DFT results

crystal  symmetry  case  method  remark  result
Cu2Sc  #139  r2SCAN structure  LAK  -  a-axis ρ₀λ figure of merit in the constant-mean-free-path approximation 13.5 ×10⁻¹⁶ Ω m²; product of bulk resistivity and electron mean free path for current along c, with constant mean free path 16.5 ×10⁻¹⁶ Ω m²; product of bulk resistivity and electron mean free path ρ_0λ (constant λ, conductivity averaged over directions) 14.3 ×10⁻¹⁶ Ω m²
B2 AlPd  #221  r2SCAN structure  DFT (r2SCAN)  -  resistivity–mean free path product, constant-λ approximation 8.11 ×10⁻¹⁶ Ω m²
Ir2La3  #148  r2SCAN structure  DFT-PBEsol  the structure isn't fully relaxed  a-axis ρ₀λ figure of merit in the constant-mean-free-path approximation 28.6 ×10⁻¹⁶ Ω m²; product of bulk resistivity and electron mean free path for current along c, with constant mean free path 31.6 ×10⁻¹⁶ Ω m²; product of bulk resistivity and electron mean free path ρ_0λ (constant λ, conductivity averaged over directions) 29.6 ×10⁻¹⁶ Ω m²
Ni2SrSb2  #139  r2SCAN structure  LAK  -  a-axis ρ₀λ figure of merit in the constant-mean-free-path approximation 15.6 ×10⁻¹⁶ Ω m²; product of bulk resistivity and electron mean free path for current along c, with constant mean free path 12.5 ×10⁻¹⁶ Ω m²; product of bulk resistivity and electron mean free path ρ_0λ (constant λ, conductivity averaged over directions) 14.4 ×10⁻¹⁶ Ω m²
InAu5K3  #74  r2SCAN structure, axes a < c < b  DFT-PBEsol  -  a-axis ρ₀λ figure of merit in the constant-mean-free-path approximation 27.9 ×10⁻¹⁶ Ω m²; ρ₀λ product along b (constant mean free path approximation) 43.0 ×10⁻¹⁶ Ω m²; product of bulk resistivity and electron mean free path for current along c, with constant mean free path 46.6 ×10⁻¹⁶ Ω m²; product of bulk resistivity and electron mean free path ρ_0λ (constant λ, conductivity averaged over directions) 37.2 ×10⁻¹⁶ Ω m²
ZrCu4Ag  F-43m  r2SCAN structure  hybrid DFT (HSE06)  -  resistivity–mean free path product, constant-λ approximation 11.3 ×10⁻¹⁶ Ω m²
TiAl3-type Ni3Ta  -  -  DFT (r2SCAN)  not checked against measurements  a-axis ρ₀λ figure of merit in the constant-mean-free-path approximation 12.8 ×10⁻¹⁶ Ω m²; product of bulk resistivity and electron mean free path for current along c, with constant mean free path 14.8 ×10⁻¹⁶ Ω m²; ρλ averaged over directions at constant λ 13.4 ×10⁻¹⁶ Ω m²
shandite-type Tl2Rh3S2  -  r2SCAN structure  r2SCAN with spin–orbit coupling  -  a-axis ρ₀λ figure of merit in the constant-mean-free-path approximation 20.4 ×10⁻¹⁶ Ω m²; product of bulk resistivity and electron mean free path for current along c, with constant mean free path 17.4 ×10⁻¹⁶ Ω m²; product of bulk resistivity and electron mean free path ρ_0λ (constant λ, conductivity averaged over directions) 19.3 ×10⁻¹⁶ Ω m²
B2 ReTi  -  -  r2SCAN with spin–orbit coupling  not checked against measurements  resistivity–mean free path product, constant-λ approximation 6.66 ×10⁻¹⁶ Ω m²
9R Li  R-3m  -  r2SCAN with spin–orbit coupling  not checked against measurements  a-axis ρ₀λ figure of merit in the constant-mean-free-path approximation 9.86 ×10⁻¹⁶ Ω m²; product of bulk resistivity and electron mean free path for current along c, with constant mean free path 9.71 ×10⁻¹⁶ Ω m²; ρλ averaged over directions at constant λ 9.80 ×10⁻¹⁶ Ω m²
LiCu2Si  Fm-3m  -  RPBE  not checked against measurements  resistivity–mean free path product, constant-λ approximation 9.38 ×10⁻¹⁶ Ω m²
AuPb3  I-42m  r2SCAN structure  LAK  -  a-axis ρ₀λ figure of merit in the constant-mean-free-path approximation 25.9 ×10⁻¹⁶ Ω m²; product of bulk resistivity and electron mean free path for current along c, with constant mean free path 15.1 ×10⁻¹⁶ Ω m²; product of bulk resistivity and electron mean free path ρ_0λ (constant λ, conductivity averaged over directions) 20.9 ×10⁻¹⁶ Ω m²
SrCu  P63/mmc  r2SCAN structure  hybrid DFT (HSE06)  without dispersion, so weakly bound layers or chains may lie too far apart  a-axis ρ₀λ figure of merit in the constant-mean-free-path approximation 20.1 ×10⁻¹⁶ Ω m²; product of bulk resistivity and electron mean free path for current along c, with constant mean free path 19.2 ×10⁻¹⁶ Ω m²; product of bulk resistivity and electron mean free path ρ_0λ (constant λ, conductivity averaged over directions) 19.8 ×10⁻¹⁶ Ω m²
Ru2B3  P63/mmc  r2SCAN structure  LAK  -  a-axis ρ₀λ figure of merit in the constant-mean-free-path approximation 13.2 ×10⁻¹⁶ Ω m²; product of bulk resistivity and electron mean free path for current along c, with constant mean free path 19.3 ×10⁻¹⁶ Ω m²; product of bulk resistivity and electron mean free path ρ_0λ (constant λ, conductivity averaged over directions) 14.8 ×10⁻¹⁶ Ω m²
Ir3ZrB4  #176  r2SCAN structure  r2SCAN with spin–orbit coupling  -  a-axis ρ₀λ figure of merit in the constant-mean-free-path approximation 30.5 ×10⁻¹⁶ Ω m²; product of bulk resistivity and electron mean free path for current along c, with constant mean free path 12.0 ×10⁻¹⁶ Ω m²; product of bulk resistivity and electron mean free path ρ_0λ (constant λ, conductivity averaged over directions) 20.1 ×10⁻¹⁶ Ω m²
CuScSi  #189  r2SCAN structure  DFT (r2SCAN)  -  a-axis ρ₀λ figure of merit in the constant-mean-free-path approximation 62.1 ×10⁻¹⁶ Ω m²; product of bulk resistivity and electron mean free path for current along c, with constant mean free path 27.4 ×10⁻¹⁶ Ω m²; product of bulk resistivity and electron mean free path ρ_0λ (constant λ, conductivity averaged over directions) 43.7 ×10⁻¹⁶ Ω m²
Ag3Pt  #221  -  DFT (r2SCAN)  not checked against measurements  resistivity–mean free path product, constant-λ approximation 10.5 ×10⁻¹⁶ Ω m²
SnGa5Ba5  #187  r2SCAN structure  hybrid DFT (HSE06)  -  a-axis ρ₀λ figure of merit in the constant-mean-free-path approximation 35.9 ×10⁻¹⁶ Ω m²; product of bulk resistivity and electron mean free path for current along c, with constant mean free path 42.7 ×10⁻¹⁶ Ω m²; product of bulk resistivity and electron mean free path ρ_0λ (constant λ, conductivity averaged over directions) 37.9 ×10⁻¹⁶ Ω m²
GaMg2Li  #225  r2SCAN structure  r2SCAN with spin–orbit coupling  -  resistivity–mean free path product, constant-λ approximation 24.2 ×10⁻¹⁶ Ω m²
SnLi  #10  r2SCAN structure, axes b < a < c  LAK  -  product of bulk resistivity and electron mean free path ρ_0λ (constant λ, conductivity averaged over directions) 13.7 ×10⁻¹⁶ Ω m²
PdHfGe  #11  r2SCAN structure, axes b < a < c  hybrid DFT (HSE06)  -  product of bulk resistivity and electron mean free path ρ_0λ (constant λ, conductivity averaged over directions) 54.6 ×10⁻¹⁶ Ω m²
Ta3S2  Aem2  r2SCAN structure, axes c < a < b  hybrid DFT (HSE06)  its Fermi surface is small, so slight doping could change this greatly; it may really have a gap in this method  a-axis ρ₀λ figure of merit in the constant-mean-free-path approximation 472 ×10⁻¹⁶ Ω m²; ρ₀λ product along b (constant mean free path approximation) 2560 ×10⁻¹⁶ Ω m²; product of bulk resistivity and electron mean free path for current along c, with constant mean free path 374 ×10⁻¹⁶ Ω m²; product of bulk resistivity and electron mean free path ρ_0λ (constant λ, conductivity averaged over directions) 578 ×10⁻¹⁶ Ω m²
YNiSi3  Cmmm  r2SCAN structure, axes a < c < b  DFT-PBEsol  -  a-axis ρ₀λ figure of merit in the constant-mean-free-path approximation 15.1 ×10⁻¹⁶ Ω m²; ρ₀λ product along b (constant mean free path approximation) 45.4 ×10⁻¹⁶ Ω m²; product of bulk resistivity and electron mean free path for current along c, with constant mean free path 16.4 ×10⁻¹⁶ Ω m²; product of bulk resistivity and electron mean free path ρ_0λ (constant λ, conductivity averaged over directions) 20.1 ×10⁻¹⁶ Ω m²
Ni11Zr9  #87  r2SCAN structure  r2SCAN with spin–orbit coupling  -  a-axis ρ₀λ figure of merit in the constant-mean-free-path approximation 25.6 ×10⁻¹⁶ Ω m²; product of bulk resistivity and electron mean free path for current along c, with constant mean free path 26.5 ×10⁻¹⁶ Ω m²; product of bulk resistivity and electron mean free path ρ_0λ (constant λ, conductivity averaged over directions) 25.9 ×10⁻¹⁶ Ω m²